Li11Sb5Zr (#8) | r²SCAN | total magnetic moment per atom 0.0 μ_B/atom